Relaxed structures from a DFT study of the aqueous cleavage of the Ge-O bond of Ge(GeH3)(OH)2-OGeH3 (a cluster model of germanium's native oxide) by HF; 3 further explicit waters

They can include metastable forms and fragments. Learned potentials proposed many of the starting structures.

The reactants' complex (1 F, 3 Ge, 15 H and 6 O atoms, singlet), relaxed in B3LYP-D4 in a continuum of water:
25
pbc="F F F"
O 1.198 1.246 1.099
Ge 1.284 0.311 -0.418
O 1.577 -1.388 0.166
Ge 2.977 1.189 -1.935
O -0.381 0.21 -1.113
Ge -1.177 1.33 -2.323
F -3.099 0.51 1.744
O -0.27 -2.266 1.946
O -0.561 0.309 2.978
O -2.172 -1.174 0.317
H 0.533 0.905 1.755
H 1.716 -2.011 -0.566
H 2.498 2.561 -2.428
H 4.292 1.307 -1.153
H 3.11 0.2 -3.101
H -1.102 2.756 -1.758
H -0.405 1.19 -3.644
H -2.611 0.796 -2.408
H -1.516 -0.687 -0.257
H 0.475 -2.062 1.326
H -0.109 -3.155 2.296
H -1.465 0.519 2.671
H -0.469 -0.651 2.789
H -2.722 -0.227 1.107
H -1.601 -1.72 0.911

The products' complex (1 F, 3 Ge, 15 H and 6 O atoms, singlet), relaxed in B3LYP-D4 in a continuum of water:
25
pbc="F F F"
O 1.399 1.236 -0.481
Ge 0.887 1.218 1.241
O 0.338 -0.416 1.684
Ge 2.397 2.254 2.844
O -0.935 -1.631 -0.363
Ge -1.744 -3.244 -0.072
F -0.629 2.189 1.132
O -0.573 2.129 -2.18
O 1.455 -1.234 -1.565
O -2.468 0.296 -1.458
H 1.499 0.318 -0.86
H -0.153 -0.872 0.946
H 3.673 1.405 2.87
H 1.687 2.257 4.203
H 2.673 3.677 2.343
H -2.263 -3.757 -1.425
H -2.884 -3.019 0.934
H -0.614 -4.109 0.496
H -0.254 1.995 -3.085
H -1.813 0.985 -1.739
H 0.18 1.859 -1.598
H 2.111 -1.82 -1.159
H 0.587 -1.5 -1.165
H -3.015 0.729 -0.785
H -1.541 -0.945 -0.757

An intermediate (1 F, 3 Ge, 15 H and 6 O atoms, singlet), relaxed in B3LYP-D4 in a continuum of water:
25
pbc="F F F"
O 1.703 -0.17 0.046
Ge 0.06 -0.907 0.687
O -0.075 -1.962 -0.813
Ge 0.801 -1.691 2.872
O -0.731 0.727 0.45
Ge -2.308 1.225 1.235
F -1.728 -1.599 1.156
O -0.44 -0.547 -3.083
O 2.216 1.895 -1.489
O -0.307 1.697 -1.844
H 2.415 -0.823 0.113
H 0.307 -0.699 -3.683
H 0.447 -3.181 3.03
H 0.061 -0.882 3.954
H 2.32 -1.502 3.045
H -3.479 0.6 0.465
H -2.285 2.755 1.065
H -2.261 0.817 2.712
H -0.873 -2.509 -0.72
H -0.37 0.855 -2.43
H -0.268 -1.125 -2.29
H 2.497 2.65 -0.949
H 2.125 1.12 -0.854
H -0.522 1.342 -0.886
H 0.695 1.913 -1.79

An intermediate (1 F, 3 Ge, 15 H and 6 O atoms, singlet), relaxed in B3LYP-D4 in a continuum of water:
25
pbc="F F F"
O -0.736 -1.893 0.122
Ge 0.677 -1.008 0.847
O 0.179 0.445 1.827
Ge 3.005 -1.52 0.342
O 0.486 0.269 -0.789
Ge 1.225 1.962 -0.913
F 0.619 -2.106 2.386
O -2.136 1.769 1.221
O -1.607 0.188 -2.414
O -3.07 -0.429 -0.203
H -0.908 -2.689 0.651
H 0.203 0.222 2.772
H 3.86 -0.992 1.506
H 3.128 -3.05 0.25
H 3.423 -0.86 -0.979
H 1.568 2.133 -2.397
H 0.162 2.952 -0.424
H 2.451 1.875 -0.003
H -2.307 -1.021 -0.006
H -1.889 2.477 0.607
H -1.279 1.325 1.442
H -1.607 -0.567 -3.022
H -0.303 0.159 -1.403
H -2.288 -0.031 -1.726
H -2.855 0.389 0.304

An intermediate (1 F, 3 Ge, 15 H and 6 O atoms, singlet), relaxed in B3LYP-D4 in a continuum of water:
25
pbc="F F F"
O -1.383 0.461 2.492
Ge -0.983 0.877 0.786
O -1.027 -1.483 0.567
Ge -2.558 0.948 -1.072
O 0.797 0.702 0.489
Ge 2.029 2.03 0.806
F -0.891 2.674 1.188
O 1.286 -0.31 -2.038
O 1.609 -1.781 1.392
O -0.757 -2.118 -2.062
H -1.582 -0.485 2.571
H -0.18 -1.812 0.948
H -1.732 0.965 -2.365
H -3.46 -0.29 -1.002
H -3.37 2.243 -0.922
H 1.747 3.183 -0.165
H 3.354 1.318 0.497
H 1.918 2.442 2.279
H -0.994 -1.768 -0.384
H 1.136 0.045 -1.129
H 2.168 -0.711 -2.007
H 1.482 -0.839 1.132
H 1.775 -1.757 2.347
H -0.414 -3.014 -2.192
H 0.029 -1.522 -2.156
